First-principles data

Formula, Space group, Functional, Result
Ni4Pd2Pt, Cmmm, r2SCAN meta-GGA, states at Fermi level with spin-orbit coupling 0.88 per eV per atom
Zr-Pt-Cu compound Zr4PtCu, P4/mmm, r2SCAN meta-GGA, states at Fermi level with spin-orbit coupling 0.62 per eV per atom; cohesive energy with spin-orbit coupling 5.66 eV/atom
Sc3Sb2S, P-3m1, r2SCAN meta-GGA, states at Fermi level with spin-orbit coupling 0.32 per eV per atom
ScHf2Pd3, P4/mmm, r2SCAN meta-GGA, states at Fermi level with spin-orbit coupling 0.84 per eV per atom
W5Ir6Pt, Immm, r2SCAN meta-GGA, states at Fermi level with spin-orbit coupling 0.48 per eV per atom; cohesive energy with spin-orbit coupling 7.05 eV/atom
Y-Co-Ir-Ga compound YCoIr2Ga4, R-3m, r2SCAN meta-GGA, states at Fermi level with spin-orbit coupling 0.41 per eV per atom
Ba-Zn-Sn compound Ba3Zn2Sn3, Cmcm, r2SCAN meta-GGA, states at Fermi level with spin-orbit coupling 0.03 per eV per atom
Zr4GeC2Bi, P-6m2, r2SCAN meta-GGA, states at Fermi level with spin-orbit coupling 0.45 per eV per atom
V-Fe-Pt compound V3FePt6, P21/m, r2SCAN meta-GGA, states at Fermi level with spin-orbit coupling 0.66 per eV per atom; cohesive energy with spin-orbit coupling 5.46 eV/atom
Zr-Pd-Pt compound ZrPd2Pt5, Fmmm, r2SCAN meta-GGA, states at Fermi level with spin-orbit coupling 0.81 per eV per atom
Fe-Pt-Al compound Fe2Pt3Al, Cmmm, r2SCAN meta-GGA, states at Fermi level with spin-orbit coupling 0.43 per eV per atom; cohesive energy with spin-orbit coupling 5.27 eV/atom
Y4RhAu3, P4/mmm, r2SCAN meta-GGA, states at Fermi level with spin-orbit coupling 0.55 per eV per atom
Ni-Pt-Cu compound NiPt4Cu, P4/mmm, r2SCAN meta-GGA, states at Fermi level with spin-orbit coupling 0.75 per eV per atom; cohesive energy with spin-orbit coupling 4.95 eV/atom
La2YRhPd2Sn3, Amm2, r2SCAN meta-GGA, states at Fermi level with spin-orbit coupling 0.36 per eV per atom
Ir2B, Fdd2, r2SCAN meta-GGA, states at Fermi level with spin-orbit coupling 0.80 per eV per atom; cohesive energy with spin-orbit coupling 6.42 eV/atom
V-W-Mo compound VWMo6, Cmmm, r2SCAN meta-GGA, states at Fermi level with spin-orbit coupling 0.47 per eV per atom